Q: What does r2SCAN give for O4 P1 Sn1 [C2]?
A: The electron self-trapping energy is 0.91 eV, the depth of the self-trapped electron's level is 2.74 eV and the depth of the level of an electron self-trapped on Sn is 2.74 eV.

Task: estimate the r2SCAN result for Ca1 F3 O3 Rb2 Sb1 [R3m].
Answer: electron self-trapping energy 1.60 eV, depth of the self-trapped electron's level 3.62 eV and self-trapping energy of an electron on a metal or metalloid 1.60 eV

Q: What does r2SCAN give for TaSbO5 [P21/c] (remark: no self-trapped carrier was found)?
A: The electron self-trapping energy is 0.00 eV.

Task: estimate the r2SCAN result for K1 Mo1 O6 Ta1 [Cc].
Answer: electron self-trapping energy 1.17 eV, depth of the self-trapped electron's level 2.54 eV and self-trapping energy of an electron on a metal or metalloid 1.17 eV